At the r²SCAN level, Y15ScAu16 (#225) shows a magnetic moment of 0.00 μB/atom.
At the r2SCAN+rVV10 level, PtMo7Se16 (#1) shows a formation energy of -0.60 eV/atom.
At the r²SCAN level, the (10-1) face of yttrium pentaphosphide (YP5) (#11) shows a surface energy of 0.79 J/m2.
At the HSE level, Cs2NaLaH6 (Fm-3m) shows a formation energy of -0.26 eV/atom.
According to r²SCAN, the (10-1) face of ordered Sn0.5Ge0.5Te (#6) has a surface energy of 0.24 J/m2.
At the r²SCAN level, the (100) face of ZrTi2O (#65) shows a work function of 3.92 eV.
According to DD-RSH-CAM with spin-orbit coupling, La3Ga5O12 (Ia-3d) has a calculated band gap of 6.15 eV.
According to r²SCAN, the (01-12) face of Zr3N2 (#167) has an adsorption energy of whole H2O in r2SCAN of -1.00 eV.